r2SCAN+rVV10 gives single Nb atom on freestanding 1H-WS₂ monolayer with two adjacent S vacancies in the top S layer (where it lands from above) (remark: this method missed its lab check) a height above the sheet's mid-plane of 1.94 Å.

r2SCAN+rVV10 gives Re adatom on a free-standing 1H-MoTe₂ monolayer containing a single top-layer Te vacancy (at the transition state for passing through) (remark: the top is a crossing of two electronic states) a height above the sheet's mid-plane of -3.25 Å, a Bader charge of Re of 0.11 e, a Hirshfeld moment of Re of 3.25 μB, a net spin moment of 5 μB, a shortest Re-Te distance of 2.62 Å and a shortest Re-Mo distance of 3.21 Å.

r2SCAN+rVV10 predicts that single Pb atom on free-standing monolayer 1H-WSe₂ with one Se of the top layer substituted by O (where it lands from above) (remark: this method missed its lab check) has a height above the sheet's mid-plane of 3.54 Å.

r2SCAN+rVV10 predicts that Ca adatom on a free-standing 1H-WSe₂ monolayer containing a single top-layer Se vacancy (at the transition state for passing through) has a height above the sheet's mid-plane of -0.92 Å, a Bader charge of Ca of 1.26 e, a shortest Ca-Se distance of 2.52 Å, a shortest Ca-W distance of 2.70 Å and a deformation energy of the sheet of 6.05 eV.

rev-vdW-DF2 gives Re adatom on a free-standing 1H-NbS₂ monolayer containing a single top-layer S vacancy (where it lands from below) (remark: the same calculation in r2SCAN+rVV10 missed its lab check) a height above the sheet's mid-plane of -1.90 Å.

r2SCAN+rVV10 predicts that isolated Nb atom on defective free-standing ML 1T-TiS₂ (one V_S, upper S sublayer) (where it lands from above) (remark: this method missed its lab check) has a height above the sheet's mid-plane of 2.05 Å.

r2SCAN+rVV10 gives one Cr atom on free-standing monolayer 1H-MoS₂ with one S vacancy in the top face, under 4% biaxial tensile strain (where it lands from below) (remark: this method missed its lab check) a height above the sheet's mid-plane of -2.82 Å.

r2SCAN+rVV10 predicts that one N atom on an unsupported h-BN monolayer with a 21.8° misorientation tilt boundary of five- and seven-membered rings bearing B–B bonds (the relaxed defect's two sides differ, and one is called the upper, at the transition state for passing through) (remark: bonds of the sheet break open; changing places with one of the sheet's atoms may be far easier) has a height above the sheet's mid-plane of -0.03 Å, a Bader charge of N of -1.65 e, a magnetic moment in the PAW sphere of N of 0.63 μB, a shortest distance from the guest N to the sheet's B of 1.33 Å, a largest displacement of an atom of the sheet of 0.67 Å and a deformation energy of the sheet of 4.30 eV.